Simulation summary

Calculations on a freestanding anatase (I41/amd) TiO2 (001) slab with 6 cation layers (2×2 cell, with 3 HF taken up on each face per 57 Å² cell) with r²SCAN+rVV10 (remark: not checked against measurements; these methods wrongly put other TiO2 phases below rutile) yield a ΔE vs. bulk rutile (P42/mnm) + free HF at 0 K of -68.7 meV per cation and a ΔE_bulk of the parent crystal vs. rutile (P42/mnm) of -4.3 meV per cation.